Calculated properties

Crystal; Space group; System; Theory; Remark; Result
vitreous GeO2; -; reaction Ge-O + H2 → Ge-H + H-O of one molecule with one Ge-O bond, single typical site: bond length 1.75 Å, Ge under attack with 4 O neighbors, departing O with 2 Ge neighbors and a bond angle of 132°; r²SCAN on r²SCAN+rVV10 geometries; "not checked against measurements; a learned potential made the glass"; energy of the molecule beside the bond before it reacts (relative to the free gas and the empty glass) 0.00 eV
amorphous Al2O3 with 7.2 OH per nm²; -; "bis(tert-butylimido)bis(dimethylamido)molybdenum adsorbed on a full inhibitor layer of (dimethylamino)trimethylsilane (bound by SiMe3(NMe2) + H* → SiC3H9* + C2H7N; 2.7 per nm²), 1.11 nm² cell"; r²SCAN+rVV10; "not checked against measurements; crowded by its periodic images; one patch of a glass that a learned potential made; the slab has a lower form"; molecular adsorption energy (negative if bound) -0.89 eV
reaction Ti(cyclo[CCHCHCHCH])(N(CH3)2)3* → Ti(N(CH3)2)3* + cyclo[CCHCHCHCH]* on Si-terminated C54-TiSi2(111); -; -; rev-vdW-DF2; "this method missed its lab check; the surface itself rearranges; DFT didn't follow the whole path"; activation barrier from the adsorbed reactant 0.79 eV
NiSi(010) surface step PH2(ad) → PH(ad) + H(ad) (Ni/Si-terminated, cell edges b < a < c); -; -; RPBE//rev-vdW-DF2; -; activation barrier from the adsorbed reactant 0.21 eV
Ge(OH)3-SnH3 + CH3C(O)OOH reaction in water (Ge-Sn bond oxidation, cluster model of GeSn); -; 3 extra explicit H2O, [etchant] = 1 M, multistep oxidation pathway; ωB97M-V/SMD//B3LYP-D4; "this method missed its lab check; B3LYP-D4 and ωB97M-V disagree, so the saddle may be misplaced"; "gas-phase electronic part of the Gibbs energy barrier at 25 °C -4.0 kJ/mol; continuum solvation part of the Gibbs energy barrier at 25 °C 45.8 kJ/mol; zero-point part of the Gibbs energy barrier at 25 °C 3.0 kJ/mol; thermal enthalpy part of the Gibbs energy barrier at 25 °C 0.2 kJ/mol; entropic (-TΔS) part of the Gibbs energy barrier at 25 °C 53.1 kJ/mol"
amorphous-phase HfO2, θ(F) = 6.7 nm⁻²; -; ligand transfer F* + Hhfac → hfac* + HF, which hands hfac to a top Hf atom (originally bonded to 5 F and 1 O), periodic surface cell, 1.19 nm² in area; r²SCAN+rVV10; "one patch of a glass that a learned potential made; the surface is metastable, as it has a lower form"; "zero-point correction to the activation barrier (from the adsorbed state) -0.05 eV; zero-point correction to the transition-state energy (relative to the separated reactants) -0.05 eV; zero-point correction to the adsorption energy before reaction 0.01 eV; zero-point correction to the reaction energy (from the separated reactants to the separated products) -0.10 eV"
surface-bound CH3F on silicon-terminated tetragonal MoSi2(112); -; -; RPBE//rev-vdW-DF2; the same calculation in rev-vdW-DF2 missed its lab check; "adsorption energy (negative if bound) 0.07 eV; formation energy (against CH4(g), HF(g) and H2(g)) 1.28 eV"
wurtzite aluminum nitride; -; S_N-V_N complex, charge 0, atom: N with 4 Al at 1.84 to 1.90 Å, 3.2 Å from the defect; r²SCAN ΔSCF; such values missed their lab check; "core-level N 1s binding-energy shift (relative to the perfect crystal) -0.52 eV; initial-state part of the N 1s shift (relative to the perfect crystal) -0.35 eV; final-state (screening) part of the N 1s shift (relative to the perfect crystal) -0.17 eV"
gas-phase reaction Ir(MeCp)(chd) → Ir(chd) + MeCp; -; chd: 1,3-cyclohexadiene; PBE0-D3(BJ); not checked against measurements; "reaction enthalpy at 298 K 514.8 kJ/mol; reaction entropy at 298 K and 1 bar 219 J/(mol K)"
a-Ga-Zn-O (cation ratio Ga:Zn = 1:1); -; "O atom (bonded to 2 Ga and 1 Zn; 3.18 Å from the defect) at an O vacancy (charge 0; the missing O was bonded to 2 Ga and 1 Zn; nearest metals Zn at 1.6 Å, Ga at 1.6 Å, Ga at 2.7 Å, Zn at 3.7 Å and Ga at 3.7 Å)"; HSE06 on r²SCAN geometries; "such values missed their lab check; a learned potential made the glass"; quadrupole coupling C_Q of ¹⁷O 5.84 MHz
O interstitial in amorphous In-Ga-Zn-O (In:Ga:Zn = 1:3:2); -; site geometry at q = 0: peroxide, O(1)–Ga 1.96 Å, O(1)–Zn 2.13 Å, O(2)–Ga 1.94, 2.19 Å; HISS; "a learned potential made the glass; not checked against measurements, and a related check on crystals missed; one site in one model"; "transition level below conduction band (0/-2) 1.48 eV; transition level above valence band (0/-2) 2.20 eV"
orthorhombic dinickel silicide (Ni2Si); Pnma; diffusion of interstitial oxygen, along [010], where transport is fastest, 1 bar O2 atmosphere, treated as an ideal dilute solution without compound formation; PBEsol + harmonic transition-state theory on rescaled r²SCAN geometries and vibrations; not checked against measurements; "log10 of the permeability in atoms/(m s) (100 °C) 2.5; log10 of the permeability in atoms/(m s) (400 °C) 9.1; log10 of the permeability in atoms/(m s) (800 °C) 12.2"
a-Si3N4 with 4.3 NH2/nm² and 4.3 NH/nm²; -; "etch step (*N)2SiF2 + HF(g) + NH3(g) → (*N)SiF3 + *NH + NH3(g) (HF breaking the Si-N back bond, with NH3 as the proton's relay; once the site has reacted with 1 HF), central Si with r(Si–F) = 1.59, 1.61 Å and r(Si–N) = 1.73, 1.75 Å before reaction, scissile bond 1.75 Å, A_cell = 1.16 nm²"; r²SCAN+rVV10; "one patch of a glass that a learned potential made; one site of one small amorphous model; the surface is metastable, as it has a lower form"; "highest occupied level of the slab (before the step, relative to vacuum) -4.89 eV; lowest unoccupied level of the slab (before the step, relative to vacuum) -0.87 eV"
near-interfacial H_i defect in an a-ZrO2/a-Al2O3 stack; -; z = 2.2 Å into a-Al2O3 (z = 0 at interface 1), nearest bonded atoms 1 O at q = +1 and 1 Al at q = -1; HISS; "one site in one model; a metastable level in HSE06; the H stays a proton, with its electrons on the stack's own atoms; the same calculation in HSE06 missed its lab check"; "transition level above valence band of amorphous ZrO2 (+1/0) 5.44 eV; transition level above valence band of amorphous ZrO2 (0/-1) 3.78 eV"
orthorhombic titanium monosilicide (TiSi); Pnma; isolated 0.18 nm thick (010) slab, 1 ML thick; PBEsol on rescaled r²SCAN geometries; "partly reconstructed from the ideal cut; functionals differ widely on its moments"; density of states at the Fermi level (broadened, with the Fermi level inside its gap) 0.0401 states/(eV atom)
amorphous In-Zn oxide (In:Zn = 1:1); -; "Zn atom (bonded to 4 O; 3.14 Å from the defect) at an O vacancy holding two H (charge 0; as two H on metals; the missing O was bonded to 2 In and 1 Zn; nearest metals Zn at 1.9 Å, In at 2.0 Å, In at 2.1 Å, In at 3.1 Å and In at 3.4 Å)"; HSE06 on r²SCAN geometries; "such values missed their lab check; a learned potential made the glass; includes a lasting rearrangement of the glass"; quadrupole coupling C_Q of ⁶⁷Zn 29.5 MHz
methylated amorphous SiO2 (a model of SiOCH), with 2.8 Si-CH3 and 1.4 OH per nm²; -; "reaction Ru(tmm)(CO)3 → Ru(tmm)(CO)2* + CO (Ru(tmm)(CO)3 = tricarbonyl(trimethylenemethane)ruthenium) at a full inhibitor layer of butyl(dimethylamino)dimethylsilane (bound by SiMe2(nBu)(NMe2) + H* → SiC6H15* + C2H7N; 0.7 per nm²), 1.45 nm² cell"; ωB97M-V//r²SCAN+rVV10; "not checked against measurements; one patch of a glass that a learned potential made; the slab may have a lower form"; "reaction energy (from the separated reactants to the adsorbed products) 0.98 eV; reaction energy (from the separated reactants to the separated products) 1.22 eV"
4H-SiC; P63mc; Ni on Si's site, 4H polytype, charge -2, spin 1, on the hexagonal site of Si, about C3v symmetry, nucleus: Ni with 4 C at 2.01 to 2.03 Å, part of the defect and with the most spin; HSE; not checked against measurements; "quadrupole coupling eQVzz/h of ⁶¹Ni -45.0 MHz; field-gradient asymmetry η 0.00"
bare CoSi2(111), ending in a Si-Co-Si trilayer; -; "C atom (bonded to 2 H, N and C; one of 2 alike) of intact adsorbed HNEt2, coverage 0.91 per nm²"; PBEsol ΔSCF on r²SCAN+rVV10 geometries; not checked against measurements; core-level C 1s binding-energy shift (relative to C bonded to 2 H, N and C in gaseous HNEt2, after adding the adsorbate-free surface's work function) -0.13 eV
gaseous ScOCl⁺; -; doublet, cation of: chlorooxoscandium; ωB97X-D3(BJ); -; "Hirshfeld charge on the Sc atom 1.24 e; Hirshfeld charge on the O atom -0.17 e; Hirshfeld charge on the Cl atom -0.07 e; Hirshfeld spin population on the Sc atom 0.02; Hirshfeld spin population on the O atom 0.94; Hirshfeld spin population on the Cl atom 0.04"
amorphous InGaZnO4 (cooled at 3 K/ps); -; "In atom (bonded to 5 O; 3.02 Å from the defect) at an O vacancy (charge 0; the missing O was bonded to 2 In, 1 Ga and 1 Zn; nearest metals Zn at 1.5 Å, In at 1.9 Å, Ga at 2.1 Å, In at 3.0 Å and Ga at 3.6 Å)"; r²SCAN; "such values missed their lab check, which had only other elements; a learned potential made the glass; includes a lasting rearrangement of the glass; the sign means little, as η is near 1"; "quadrupole coupling C_Q of ¹¹⁵In -296 MHz; field-gradient asymmetry η 0.98"
tetragonal (P42/nmc) phase of Hf0.5Zr0.5O2 doped with Gd on 6.25% of cation sites, with 1.56% of the O sites vacant for charge compensation; -; -1% biaxial strain relative to the polar phase's (111) plane, lowest-energy orientation for this phase, one Hf15Zr15Gd2O63 SQS cell; GGA-PBEsol; "not checked against measurements; the tetragonal cell is distorted, and is tetragonal only on average"; mean optical permittivity 5.30
isolated neutral I–Cs diatomic system; -; lowest electronic state found, positive when Cs carries the partial positive charge; scalar-relativistic r²SCAN; -; "dipole moment (0.35 Å apart) 0.64 D; dipole moment (0.4 Å apart) 0.36 D; dipole moment (0.45 Å apart) 0.39 D; dipole moment (0.5 Å apart) -0.24 D; dipole moment (0.6 Å apart) 0.57 D; dipole moment (0.7 Å apart) -0.11 D"
zinc-blende InP; F-43m; H on P's site, neutral, H relaxed off the site, like an interstitial beside a vacancy, 1e20 defects/cm³; r²SCAN + T-matrix and Boltzmann transport; this method missed its lab check; "mean phonon-defect scattering rate (0.5 THz) 0.16 ns⁻¹; mean phonon-defect scattering rate (1 THz) 4.7 ns⁻¹; mean phonon-defect scattering rate (1.5 THz) 76 ns⁻¹; mean phonon-defect scattering rate (2 THz) 59 ns⁻¹; mean phonon-defect scattering rate (3 THz) 70 ns⁻¹"